Q: What does DD-PBE0 on HSE06 geometries give for a Pt$_{Ti}$ center in antiferrodistortive O$_{3}$SrTi (charge -1, spin 1/2, about C1 symmetry, nucleus: O with 1 Ti at 1.88 Å, 1 Pt at 2.01 Å and 3 Sr at 2.63 to 2.90 Å, 2.01 Å from the atom with the most spin, mean of 2 alike) (remark: some of the distortion may be the host's own)?
A: The Fermi contact hyperfine coupling a$_{iso}$ of ¹⁷O is -14.0 MHz, the anisotropic ¹⁷O hyperfine coupling constant b (A∥ = a + 2b) is -2.16 MHz, the ¹⁷O NQCC is -5.36 MHz and the spin density integrated over the atom's Voronoi cell is 0.011 electrons.

Task: estimate the PBEsol on HSE06 geometries result for the Sc$_{Hf}$–Zr$_{Hf}$ complex in monoclinic HfO$_{2}$ (charge +1, spin 1, about C1 symmetry, nucleus: O with 1 Sc at 2.16 Å and 2 Hf at 2.16 to 2.23 Å, with the most spin).
Answer: Fermi contact hyperfine coupling a$_{iso}$ of ¹⁷O -10.2 MHz, anisotropic ¹⁷O hyperfine coupling constant b (A∥ = a + 2b) -39.6 MHz, ¹⁷O NQCC -8.80 MHz and spin density integrated over the atom's Voronoi cell 0.539 electrons

Q: What does PBEsol on HSE06 geometries give for Zn on Ga's site next to interstitial Li in beta-Ga2O3 (C2/m) (charge +2, spin 1, on the Ga site with 4 O at a mean 1.84 Å, about Cs symmetry, nucleus: O with 3 Ga at 1.86 to 1.99 Å, 2.43 Å from the atom with the most spin, mean of 2 alike)?
A: The Fermi contact hyperfine coupling a$_{iso}$ of ¹⁷O is -16.2 MHz, the anisotropic ¹⁷O hyperfine coupling constant b (A∥ = a + 2b) is -18.4 MHz, the ¹⁷O NQCC is 1.58 MHz and the spin density integrated over the atom's Voronoi cell is 0.228 electrons.

Q: What does r2SCAN on HSE06 geometries give for the Hf$_{Si}$–Hf$_{Si}$ complex in quartz (O$_{2}$Si) (P3$_{2}$21) (charge -1, spin 1/2, about C1 symmetry, nucleus: O with 1 Si at 1.59 Å and 1 Hf at 1.95 Å, 1.95 Å from the atom with the most spin) (remark: in a test radical the isotropic part was over 25% off the all-electron value)?
A: The Fermi contact hyperfine coupling a$_{iso}$ of ¹⁷O is -20.1 MHz and the anisotropic ¹⁷O hyperfine coupling constant b (A∥ = a + 2b) is -2.15 MHz.

Q: What does PBEsol on HSE06 geometries give for the F$_{O}$–N$_{O}$ complex in bixbyite O$_{3}$Y$_{2}$ (charge -1, spin 1/2, about C1 symmetry, nucleus: O with 4 Y at 2.21 to 2.30 Å, 4.56 Å from the atom with the most spin) (remark: this charge is never the stable one)?
A: The Fermi contact hyperfine coupling a$_{iso}$ of ¹⁷O is -13.8 MHz, the anisotropic ¹⁷O hyperfine coupling constant b (A∥ = a + 2b) is -2.89 MHz and the spin density integrated over the atom's Voronoi cell is 0.060 electrons.

Task: estimate the DD-PBE0 on HSE06 geometries result for Cr on Hf's site in HfZrO4 (Pc) (polar orthorhombic phase, Hf and Zr in alternate (001) planes, charge -2, spin 2, about C1 symmetry, nucleus: O with 1 Cr at 2.05 Å, 1 Hf at 2.07 Å and 1 Zr at 2.07 Å, 2.05 Å from the atom with the most spin).
Answer: Fermi contact hyperfine coupling a$_{iso}$ of ¹⁷O 2.25 MHz, anisotropic ¹⁷O hyperfine coupling constant b (A∥ = a + 2b) 0.40 MHz, ¹⁷O NQCC 1.58 MHz and spin density integrated over the atom's Voronoi cell 0.030 electrons

Q: What does DD-PBE0 on HSE06 geometries give for the Zr$_{Al}$–H$_{i}$ complex in alpha-Al$_{2}$O$_{3}$ (R$\bar{3}$c) (charge -1, spin 1/2, about C1 symmetry, nucleus: O with 3 Al at 1.81 to 1.90 Å and 1 Zr at 2.11 Å, 2.11 Å from the atom with the most spin)?
A: The Fermi contact hyperfine coupling a$_{iso}$ of ¹⁷O is 1.97 MHz, the anisotropic ¹⁷O hyperfine coupling constant b (A∥ = a + 2b) is -5.27 MHz, the ¹⁷O NQCC is 2.57 MHz and the spin density integrated over the atom's Voronoi cell is 0.057 electrons.

Task: estimate the HSE result for the Ga$_{Zr}$–N$_{O}$ complex in baddeleyite (O$_{2}$Zr) (charge -1, spin 1/2, on the O site with 3 Zr at a mean 2.09 Å, about C1 symmetry, nucleus: O with 4 Zr at 2.13 to 2.30 Å, 3.06 Å from the atom with the most spin) (remark: this charge is never the stable one).
Answer: Fermi contact hyperfine coupling a$_{iso}$ of ¹⁷O -4.37 MHz, anisotropic ¹⁷O hyperfine coupling constant b (A∥ = a + 2b) -1.98 MHz, ¹⁷O NQCC -0.69 MHz, electric field gradient asymmetry parameter 0.19, spin density integrated over the atom's Voronoi cell 0.012 electrons and PAW-sphere s spin population of the atom 0.001 electrons

Task: estimate the DD-PBE0 on HSE06 geometries result for the N$_{O}$–V$_{O}$ complex in tetragonal GeO$_{2}$ (charge 0, spin 1/2, about C2v symmetry, nucleus: O with 3 Ge at 1.87 to 1.93 Å, 3.99 Å from the atom with the most spin, mean of 4 alike) (remark: this charge is never the stable one).
Answer: Fermi contact hyperfine coupling a$_{iso}$ of ¹⁷O -23.3 MHz, anisotropic ¹⁷O hyperfine coupling constant b (A∥ = a + 2b) -1.95 MHz, ¹⁷O NQCC 7.79 MHz and spin density integrated over the atom's Voronoi cell 0.019 electrons

Task: estimate the PBEsol on HSE06 geometries result for Cr on Ti's site in rutile TiO2 (P42/mnm) (charge 0, spin 1, about C2 symmetry, nucleus: O with 2 Ti at 1.90 to 2.01 Å and 1 Cr at 1.93 Å, 1.93 Å from the atom with the most spin, mean of 2 alike).
Answer: Fermi contact hyperfine coupling a$_{iso}$ of ¹⁷O 2.11 MHz, anisotropic ¹⁷O hyperfine coupling constant b (A∥ = a + 2b) -2.22 MHz, ¹⁷O NQCC -2.37 MHz and spin density integrated over the atom's Voronoi cell 0.013 electrons

Task: estimate the DD-PBE0 on HSE06 geometries result for the Hf$_{La}$–V$_{O}$ complex in hexagonal La$_{2}$O$_{3}$ (charge -3, spin 1, on the O site with 4 La at a mean 2.39 Å, about Cs symmetry, nucleus: O with 1 Hf at 2.04 Å and 4 La at 2.36 to 3.16 Å, 4.58 Å from the atom with the most spin, mean of 2 alike) (remark: the ground state is unsure).
Answer: Fermi contact hyperfine coupling a$_{iso}$ of ¹⁷O -0.71 MHz, anisotropic ¹⁷O hyperfine coupling constant b (A∥ = a + 2b) -1.26 MHz, ¹⁷O NQCC -2.08 MHz and spin density integrated over the atom's Voronoi cell 0.039 electrons

Task: estimate the DD-PBE0 on HSE06 geometries result for the N$_{O}$–Ti$_{Mg}$ complex in MgO (Fm$\bar{3}$m) (charge +2, spin 1/2, about C2v symmetry, nucleus: O with 6 Mg at 2.05 to 2.11 Å, 3.05 Å from the atom with the most spin, mean of 4 alike).
Answer: Fermi contact hyperfine coupling a$_{iso}$ of ¹⁷O -0.32 MHz, anisotropic ¹⁷O hyperfine coupling constant b (A∥ = a + 2b) -1.25 MHz, ¹⁷O NQCC 0.17 MHz and spin density integrated over the atom's Voronoi cell 0.005 electrons